Computed values

According to G0W0 from r2SCAN, before the exciton, triclinic Ca2TiSnGe2O10 in P-1 has a calculated Eg (G0W0, no excitonic correction) of 5.67 eV.

According to G0W0 from r2SCAN, before the exciton, RbCaF3 in Pm-3m has a calculated Eg (G0W0, no excitonic correction) of 11.03 eV.